Computed values

SrLaAg2Sn2 (P-3m1); PBEsol; N(E) within ~0.2 eV of E_F: 0.462 states/eV per atom; Hill shear modulus: 30.13 GPa; Hill-averaged Young's modulus: 75.43 GPa; single-crystal elastic constant C11: 118.3 GPa; single-crystal elastic constant C12: 29.95 GPa; single-crystal elastic constant C13: 34.84 GPa
HfSe2 (Pbca); MACE-MPA-0 (machine-learned potential); minimum optical phonon frequency ω_min at the Γ point (imaginary modes negative): 45.10 cm⁻¹
tetragonal copper indium aluminum selenide CuIn4AlSe8 (No. 111); PBEsol+U; electron band mass: 0.10 mₑ
tetragonal cadmium zinc telluride CdZnTe2 (No. 122); r2SCAN; computed bandgap: 1.42 eV
rhombohedral Zn-Ag compound ZnAg (No. 166), using the AuAg cell parameters; HISS; computed bandgap: 0.00 eV [measured: unstrained ZnAg (phase not stated): band gap = 0 eV (metallic, no gap)]
orthorhombic La-Au-Ag compound La2AuAg3 (No. 25); r2SCAN+SOC; N(E) within ~0.4 eV of E_F: 0.698 states/eV per atom
tetragonal AlPN2 (No. 115); TPSS; N(E) within ~0.2 eV of E_F: 0.235 states/eV per atom; average electron speed at the Fermi level: 8.337 10⁵ m/s
monoclinic Sr2CN2BrI (No. 8); HISS+SOC; computed bandgap: 5.49 eV